First-principles data

Within PBEsol, Ba$_2$Li$_3$Al (#8) is found to have a polycrystalline shear modulus in the Voigt-Reuss-Hill approximation of 7.52 GPa, a VRH-averaged elastic modulus E of 19.35 GPa, a ν$_{VRH}$ of 0.287, an isotropic aggregate V$_P$ of 2.952 km/s, a polycrystalline transverse sound velocity of 1.613 km/s and a Θ$_D$ (elastic) of 170.7 K.